Computed values

| compound | system | method | remark | segregation energy from a substitutional site in bulk Cu (negative if bound) (most stable site) [eV] |
|---|---|---|---|---|
| platinum at the Σ5 (210)[001] symmetric tilt grain boundary in fcc copper | A = 0.86 nm² per solute | GGA-PBEsol | the same calculation in r2SCAN missed its lab check | -0.33 |